Computed values

When Pd(110) deposited on AgAlO$_{2}$(10$\bar{1}$0) is calculated with r²SCAN+rVV10 (remark: this method failed a lab check: work of separation), the work of separation is 1.45 J/m². When TaRu(101) deposited on TaB$_{2}$(10$\bar{1}$1), lattice match 3 is calculated with r²SCAN+rVV10, the work of separation is 3.80 J/m², the smallest cross-interface atomic separation is 2.17 Å and the work function difference (TaRu minus TaB$_{2}$) is 0.118 eV.